Computed values

PBEsol on HSE06 geometries run on β-trisilicon tetranitride, Ta interstitial, charge +3, spin 1, about S6 symmetry, nucleus: Ta with 6 N at 2.34 Å, part of the defect and with the most spin finished: spin density integrated over the atom's Voronoi cell = 1.477 electrons
HSE06 run on 4H-carborundum, F–vacancy defect pair (F_{C}–V_{C}), 4H polytype, charge +2, spin 1/2, on the quasi-cubic site of C and the quasi-cubic site of C, about C1 symmetry, nucleus: Si with 3 C at 1.87 to 1.90 Å and 1 Si at 2.65 Å, with the most spin finished: spin density integrated over the atom's Voronoi cell = 0.261 electrons, atomic s spin population ρ_s (PAW sphere) = 0.028 electrons, p-projected spin magnetization within the atom's PAW sphere = 0.100 electrons, d-orbital spin population in the atom's PAW sphere = 0.007 electrons
PBEsol on HSE06 geometries run on diamond cubic elemental silicon in Fd-3m, No. 227, Y interstitial, charge +1, spin 1, about C3v symmetry, nucleus: Si with 4 Si at 2.34 to 2.54 Å and 1 Y at 2.82 Å, 2.82 Å from the atom with the most spin, mean of 3 alike (remark: the ground state is unsure) finished: spin density integrated over the atom's Voronoi cell = 0.066 electrons
HSE06 run on quartz (silicon dioxide) in P3221, No. 154, As–O defect pair (As_{Si}–O_{i}), charge 0, spin 1/2, about C1 symmetry, nucleus: Si with 4 O at 1.60 to 1.61 Å, 3.57 Å from the atom with the most spin finished: spin density integrated over the atom's Voronoi cell = 0.000 electrons
r2SCAN on HSE06 geometries run on monoclinic HfO2 in P21/c, Mo on Hf's site, charge -3, spin 1/2, about C1 symmetry, nucleus: Hf with 7 O at 1.99 to 2.29 Å, 3.89 Å from the atom with the most spin (remark: this charge is never the stable one) finished: spin density integrated over the atom's Voronoi cell = 0.002 electrons
r2SCAN on HSE06 geometries run on zinc-blende gallium(III) arsenide, N interstitial, charge 0, spin 1/2, about C2v symmetry, nucleus: Ga with 4 As at 2.41 to 2.44 Å, 2.41 Å from the atom with the most spin, mean of 2 alike finished: spin density integrated over the atom's Voronoi cell = 0.000 electrons
PBEsol on HSE06 geometries run on cubic yttrium(III) oxide, H interstitial, charge 0, spin 1/2, about C3 symmetry, nucleus: Y with 6 O at 2.25 to 2.33 Å, 4.2 Å from the atom with the most spin, mean of 3 alike (remark: this charge is never the stable one) finished: spin density integrated over the atom's Voronoi cell = 0.001 electrons
HSE06 run on zinc-blende Si0.5Ge0.5, C interstitial, an ordered alloy, charge +1, spin 1/2, about C2v symmetry, nucleus: Ge with 4 Si at 2.38 to 2.40 Å, 3.33 Å from the atom with the most spin, mean of 4 alike (remark: sensitive to the k-mesh) finished: spin density integrated over the atom's Voronoi cell = 0.037 electrons, atomic s spin population ρ_s (PAW sphere) = 0.004 electrons, p-projected spin magnetization within the atom's PAW sphere = 0.021 electrons, d-orbital spin population in the atom's PAW sphere = 0.001 electrons
DD-PBE0 on HSE06 geometries run on rutile stannic oxide, Fe dopant on a Sn site, charge -1, spin 5/2, about D2h symmetry, nucleus: Fe with 6 O at 2.04 to 2.05 Å, part of the defect and with the most spin finished: spin density integrated over the atom's Voronoi cell = 4.338 electrons
PBEsol on HSE06 geometries run on baddeleyite (zirconium oxide), C–vacancy defect pair (C_{O}–V_{O}), charge -1, spin 1/2, on the O site with 4 Zr at a mean 2.21 Å and the O site with 3 Zr at a mean 2.09 Å, about C1 symmetry, nucleus: Zr with 6 O at 2.10 to 2.30 Å and 1 C at 2.19 Å, 6.19 Å from the atom with the most spin finished: spin density integrated over the atom's Voronoi cell = 0.015 electrons
r2SCAN on HSE06 geometries run on zinc-blende indium(III) phosphide, O dopant on a P site, charge 0, spin 1/2, about Td symmetry, nucleus: In with 1 O at 2.31 Å and 3 P at 2.58 to 2.59 Å, 2.31 Å from the atom with the most spin, mean of 4 alike finished: spin density integrated over the atom's Voronoi cell = 0.083 electrons
r2SCAN on HSE06 geometries run on cubic diamond (carbon), N at a substitutional site, charge 0, spin 1/2, about C3v symmetry, nucleus: C with 3 C at 1.48 Å, with the most spin finished: spin density integrated over the atom's Voronoi cell = 0.575 electrons
r2SCAN on HSE06 geometries run on InGaZnO4 (indium gallium zinc oxide) in P2/m, No. 10, Mg–F defect pair (Mg_{Zn}–F_{i}), Ga and Zn ordered in rows, charge 0, spin 1/2, about C1 symmetry, nucleus: Ga with 5 O at 1.88 to 2.12 Å, 3.55 Å from the atom with the most spin (remark: a lower, rearranged state exists) finished: spin density integrated over the atom's Voronoi cell = 0.001 electrons
r2SCAN on HSE06 geometries run on zinc-blende gallium(III) phosphide in F-43m, No. 216, gallium–phosphorus divacancy (V_{Ga}–V_{P}), charge +2, spin 1, about Cs symmetry, nucleus: Ga with 4 P at 2.35 to 2.37 Å, 4.43 Å from the atom with the most spin, mean of 2 alike finished: spin density integrated over the atom's Voronoi cell = 0.003 electrons
PBEsol on HSE06 geometries run on ordered Hf0.5Zr0.5O2 in Pc, No. 7, oxygen divacancy (V_{O}–V_{O}), polar orthorhombic phase, Hf and Zr in alternate (001) planes, charge -1, spin 1/2, on the O site with 2 Hf and 2 Zr at a mean 2.19 Å and the O site with 2 Hf and 2 Zr at a mean 2.19 Å, about C1 symmetry, nucleus: Zr with 5 O at 2.12 to 2.28 Å, with the most spin (remark: this charge is never the stable one) finished: spin density integrated over the atom's Voronoi cell = 0.302 electrons